First-principles data

Task: estimate the HISS result for Ga vacancy (V_Ga) near the heterojunction of pseudomorphic Al₀.₅Ga₀.₅N with GaN(0001) (3.6 Å into the GaN from interface 1, the Ga face, (0001), of GaN against Al0.5Ga0.5N, at a site bonded to 4 N) (remark: one site in one model; the defect moves or rebonds away from this site; a broken-symmetry spin state; the same calculation in HSE06 missed its lab check).
Answer: effective Hubbard correlation energy U of the defect at charge +2 -1.06 eV and effective Hubbard correlation energy U of the defect at charge +1 0.93 eV

Task: estimate the r2SCAN result for interstitial Si near the interface of Si4O5N2 on Si(001) (0.3 Å into the amorphous Si4O5N2 from interface 1, bonded to 1 N + 3 Si at charge +2, bonded to 1 O + 2 Si at charge -2) (remark: one site in one model; includes a wider rearrangement of the stack; the defect moves or rebonds away from this site; not converged with the cell's size; the same calculation in HSE06 missed its lab check).
Answer: effective Hubbard correlation energy U of the defect at charge +1 -1.31 eV

Task: estimate the r2SCAN result for a germanium monovacancy near the interface of HfO₂ with the (001) face of germanium (1.8 Å into the Ge from interface 1, the upper (001) face of Ge against HfO2, at a site bonded to 4 Ge) (remark: one site in one model; the defect moves or rebonds away from this site; includes a wider rearrangement of the stack; the same calculation in HSE06 missed its lab check).
Answer: effective Hubbard correlation energy U of the defect at charge +3 0.12 eV

Q: What does r2SCAN give for interstitial H near the interface of amorphous Al2O3 on ZnO(11-20) (0.8 Å into the ZnO from interface 1, bonded to 1 O at charge +1, bonded to 2 Zn at charge -1) (remark: one site in one model; not converged with the cell's size; its depth differs with its charge; the same calculation in HSE06 missed its lab check)?
A: The effective Hubbard correlation energy U of the defect at charge 0 is -3.46 eV.

Q: What does HISS give for a near-interface H interstitial at HfO₂ on GaN(0001) (0.1 Å into the GaN from interface 2, the N face, (000-1), of GaN against HfO2, bonded to 1 N at charge +1, bonded to 2 Hf at charge -1) (remark: one site in one model; the H stays a proton, with its electrons on the stack's own atoms; the same calculation in HSE06 missed its lab check)?
A: The effective Hubbard correlation energy U of the defect at charge 0 is -1.94 eV.

Task: estimate the r2SCAN result for C on Si's site near the interface of SiO2 on 4H-SiC(1-100) (0.3 Å into the 4H-SiC from interface 2, at a site bonded to 3 C + 1 O) (remark: one site in one model; the same calculation in HSE06 missed its lab check).
Answer: effective Hubbard correlation energy U of the defect at charge 0 3.04 eV and effective Hubbard correlation energy U of the defect at charge -1 0.17 eV

Task: estimate the HSE06 result for an As-vacancy defect near the interface of pseudomorphically strained Al₀.₂₅Ga₀.₇₅As on GaAs(001) (5.0 Å into the Al0.25Ga0.75As from interface 1, at a site bonded to 1 Al + 3 Ga) (remark: one site in one model; the defect moves or rebonds away from this site; includes a wider rearrangement of the stack; not converged with the cell's size; this method missed its lab check).
Answer: effective Hubbard correlation energy U of the defect at charge -2 -0.22 eV

Task: estimate the DD-PBE0 result for a-Ga-Zn-O (Ga:Zn = 5:1) containing an O_i defect (at a site where it rests at charge 0 as a peroxide ion, with O bonded to Ga at 1.98 Å, Zn at 2.02 Å, and O bonded to Ga at 1.89 Å, Zn at 2.06 Å) (remark: a learned potential made the glass; not checked against measurements, and a related check on crystals missed; a single hole may be bound too weakly; one site in one model; includes a lasting rearrangement of the glass).
Answer: correlation energy U -0.90 eV

Q: What does HISS give for a Si monovacancy in the vicinity of the Si₀.₇₅Ge₀.₂₅(001)/SiO₂ interface with Si₀.₇₅Ge₀.₂₅ biaxially strained to the Si lattice parameter (5.0 Å into the Si0.75Ge0.25 from interface 1, at a site bonded to 1 Ge + 3 Si) (remark: one site in one model; a nearby site is lower; a lower state of another sort isn't counted; not converged with the cell's size; the same calculation in HSE06 missed its lab check)?
A: The effective Hubbard correlation energy U of the defect at charge 0 is -0.05 eV and the effective Hubbard correlation energy U of the defect at charge -1 is 0.67 eV.

Task: estimate the TASK result for N interstitial near the amorphous SiO₂/amorphous InGaZnO₄ interface (1.8 Å into the amorphous InGaZnO4 from interface 2, bonded to 1 Ga + 2 O at charge +3, bonded to 1 In + 1 O + 1 Si + 1 Zn at charge -1) (remark: one site in one model; includes a wider rearrangement of the stack; its depth differs with its charge; the same calculation in HSE06 missed its lab check).
Answer: effective Hubbard correlation energy U of the defect at charge 0 1.12 eV

Q: What does HISS give for interstitial H near the orthorhombic HfO₂(100)/amorphous SiO₂ interface (4.0 Å into the orthorhombic HfO2 from interface 2, bonded to 1 O at charge +1, bonded to 3 Hf at charge -1) (remark: one site in one model; the H stays a proton, with its electrons on the stack's own atoms; the same calculation in HSE06 missed its lab check)?
A: The effective Hubbard correlation energy U of the defect at charge 0 is -2.60 eV.

Q: What does TASK give for substitutional In on an Hf site near the amorphous HfO₂/amorphous InGa₃Zn₂O₈ interface (5.7 Å into the amorphous HfO2 from interface 2, at a site bonded to 7 O) (remark: one site in one model; includes a wider rearrangement of the stack; involves a charge at which the stack's own anions bond to each other; not converged with the cell's size; the same calculation in HSE06 missed its lab check)?
A: The effective Hubbard correlation energy U of the defect at charge 0 is -1.10 eV.

Q: What does r2SCAN give for N on O's site near the interface of amorphous Al2O3 on amorphous InGaZn4O7 (1.0 Å into the amorphous InGaZn4O7 from interface 1, at a site bonded to 1 Al + 2 Ga + 1 Zn) (remark: one site in one model; includes a wider rearrangement of the stack; the same calculation in HSE06 missed its lab check)?
A: The effective Hubbard correlation energy U of the defect at charge +2 is 0.56 eV, the effective Hubbard correlation energy U of the defect at charge +1 is -0.70 eV and the effective Hubbard correlation energy U of the defect at charge 0 is 0.53 eV.

Q: What does TASK give for a Ga vacancy near the In₀.₅Ga₀.₅As(110)/Al₂O₃ interface (1.0 Å into the In0.5Ga0.5As from interface 1, the upper (110) face of In0.5Ga0.5As against Al2O3, at a site bonded to 3 As + 1 O) (remark: one site in one model; includes a wider rearrangement of the stack; the carrier is trapped on other atoms nearby; not converged with the cell's size; the same calculation in HSE06 missed its lab check)?
A: The effective Hubbard correlation energy U of the defect at charge -1 is 1.32 eV and the effective Hubbard correlation energy U of the defect at charge -2 is -0.42 eV.

Q: What does HISS give for an O vacancy near the o-HfO₂(100)/a-Al₂O₃ interface (2.8 Å into the orthorhombic HfO2 from interface 2, at a site bonded to 4 Hf) (remark: one site in one model; a nearby site is lower; a lower state of another sort isn't counted; the same calculation in HSE06 missed its lab check)?
A: The effective Hubbard correlation energy U of the defect at charge +1 is -0.06 eV.

Q: What does HISS give for O interstitial near the amorphous HfO₂/amorphous InGaZnO₄ interface (3.8 Å into the amorphous HfO2 from interface 1, bonded to 3 Hf at charge +2, bonded to 1 Ga + 2 Hf + 1 In at charge -2) (remark: one site in one model; the defect moves or rebonds away from this site; its depth differs with its charge; the same calculation in HSE06 missed its lab check)?
A: The effective Hubbard correlation energy U of the defect at charge -1 is -2.04 eV.

Task: estimate the HSE06 result for a Ga vacancy near the interface of Al₂O₃ on the Ga-terminated surface of GaAs(001) (0.1 Å into the GaAs from interface 1, the upper cation-terminated (001) face of GaAs against Al2O3, at a site bonded to 2 As + 3 O) (remark: one site in one model; includes a wider rearrangement of the stack; not converged with the cell's size; this method missed its lab check).
Answer: effective Hubbard correlation energy U of the defect at charge -1 0.85 eV and effective Hubbard correlation energy U of the defect at charge -2 -0.31 eV

Task: estimate the r2SCAN result for interstitial O near the interface of amorphous HfO2 on amorphous In3GaZn2O8 (0.8 Å into the amorphous HfO2 from interface 2, bonded to 3 Hf + 1 Zn at charge 0, bonded to 3 Hf + 1 Zn at charge -2) (remark: one site in one model; the same calculation in HSE06 missed its lab check).
Answer: effective Hubbard correlation energy U of the defect at charge -1 -0.16 eV

Q: What does TASK give for Ga vacancy (V_Ga) near the heterojunction of pseudomorphic Al₀.₂₅Ga₀.₇₅N with GaN(0001) (1.6 Å into the Al0.25Ga0.75N from interface 1, the Ga face, (0001), of GaN against Al0.25Ga0.75N, at a site bonded to 4 N) (remark: one site in one model; the defect moves or rebonds away from this site; the same calculation in HSE06 missed its lab check)?
A: The effective Hubbard correlation energy U of the defect at charge +3 is 1.03 eV.

Q: What does r2SCAN give for nitrogen interstitial close to the SiO₂/Si₃N₄ interface (3.1 Å into the amorphous Si3N4 from interface 1, bonded to 1 N + 2 Si at charge +1, bonded to 3 Si at charge -3) (remark: one site in one model; the same calculation in HSE06 missed its lab check)?
A: The effective Hubbard correlation energy U of the defect at charge 0 is 0.66 eV, the effective Hubbard correlation energy U of the defect at charge -1 is 1.55 eV and the effective Hubbard correlation energy U of the defect at charge -2 is 0.09 eV.

Task: estimate the HISS result for substitutional In on an Hf site near the amorphous HfO₂/amorphous InGaZn₄O₇ interface (1.1 Å into the amorphous HfO2 from interface 2, at a site bonded to 6 O) (remark: one site in one model; involves a charge at which the stack's own anions bond to each other; not converged with the cell's size; the same calculation in HSE06 missed its lab check).
Answer: effective Hubbard correlation energy U of the defect at charge 0 -0.63 eV

Task: estimate the r2SCAN result for near-interface V_O in a HfO₂/SiO₂/Si(001) heterostructure (0.9 Å into the amorphous HfO2 from interface 3, the second interface of SiO2 with HfO2, at a site bonded to 2 Hf + 1 Si) (remark: one site in one model; includes a wider rearrangement of the stack; its rebonding leaves an atom further out short of a bond; not converged with the cell's size; a lower structure may be missing; the same calculation in HSE06 missed its lab check).
Answer: effective Hubbard correlation energy U of the defect at charge +1 -2.04 eV

Q: What does r2SCAN give for a Ga vacancy near the GaN(11̄00)/SiO₂ interface (1.5 Å into the GaN from interface 2, at a site bonded to 4 N) (remark: one site in one model; the defect moves or rebonds away from this site; the same calculation in HSE06 missed its lab check)?
A: The effective Hubbard correlation energy U of the defect at charge +2 is -0.12 eV, the effective Hubbard correlation energy U of the defect at charge +1 is 0.03 eV and the effective Hubbard correlation energy U of the defect at charge 0 is 0.74 eV.

Task: estimate the HISS result for aluminum vacancy near the Al₂O₃/Al₀.₂₅Ga₀.₇₅N(0001) interface (6.0 Å into the Al0.25Ga0.75N from interface 1, the Ga face, (0001), of Al0.25Ga0.75N against Al2O3, at a site bonded to 4 N) (remark: one site in one model; the same calculation in HSE06 missed its lab check).
Answer: effective Hubbard correlation energy U of the defect at charge -1 0.67 eV and effective Hubbard correlation energy U of the defect at charge -2 0.44 eV